Computed values

crystal & space group & system & functional & remark & activation barrier for capture of a hole at charge 0, Marcus model [eV] \\
\hline
monoclinic ZrO2 & P2_1/c, monoclinic & Ir_Zr, total magnetic moment 2 μB for q = +1 and 1 μB for q = 0 & HSE & the spin is unsure; the host also self-traps holes; such barriers missed their lab check, and real ones can be far lower & 0.24 \\